{"compound": "β-Si3N4(0001) with 6.0 NH2 and 6.0 NH per nm²", "system": "surface N atom (bonded to H and Si, and to Hf of the adsorbate; 0.1 Å above the adsorbate-free surface's top heavy atom; one of 2 alike) beside the adsorbed product of the step N-H* + N-Hf(NEtMe)3* → (N)2Hf(NEtMe)2* + HNEtMe (earlier: Hf(NEtMe)4 binds at N-H and loses NEtMe as HNEtMe), coverage 0.67 per nm²", "method": "r2SCAN on r2SCAN+rVV10 geometries", "remark": "the product may have lower forms", "Bader charge of N (ground state) [e]": -1.78, "Bader charge of N (with the core hole, counting its charge) [e]": -1.46}
{"compound": "α-quartz SiO2(0001) with a geminal silanol density of 9.7 nm⁻²", "system": "N atom (in C8H25N4Zr; bonded to H, 2 C and Zr; donating an H bond to O) of reacted Zr(NMe2)4 (turned into C8H25N4Zr (with H from the slab, on O)), θ = 0.70 nm⁻²", "method": "r2SCAN on r2SCAN+rVV10 geometries", "remark": "other products may be lower", "Bader charge of N (ground state) [e]": -1.24, "Bader charge of N (with the core hole, counting its charge) [e]": -1.23, "adsorbate's gain of Bader electrons with the core hole (which overstates the charge transfer)": 0.07}
{"compound": "2H-aluminium nitride", "system": "substitutional ruthenium on the aluminum site, in the q = +1 charge state", "method": "r2SCAN", "Bader charge of N (mean over 3 atoms 1.9 Å from the defect's centre) [e]": -1.92, "Bader charge of N (one atom 2.1 Å from the defect's centre) [e]": -1.99, "Bader charge of N (one atom 2.8 Å from the defect's centre) [e]": -2.36, "Bader charge of Al (mean over 3 atoms 3.0 Å from the defect's centre) [e]": 2.40, "Bader charge of Al (mean over 7 atoms 3.2 Å from the defect's centre) [e]": 2.40, "Bader charge of Al (one atom 4.8 Å from the defect's centre) [e]": 2.40}